Crystal	Space group	Case	Functional	Remark	Result
α-silicon nitride	-	Sn_Si, on the 6c site with 4 N neighbours at a mean 1.74 Å	hybrid DFT (HSE06)	the host's gap may be too narrow	(0/2−) CTL above the VBM 4.50 eV; (0/2−) CTL below the CBM 1.63 eV
diamond cubic Si	Fd-3m	C on Si's site next to Zn on Si's site, net spin 1 μB at charge -1 and 0 μB at charge -2	DFT (r2SCAN)	this method missed its lab check	(−/2−) CTL above the VBM 0.48 eV; (−/2−) CTL below the CBM 0.30 eV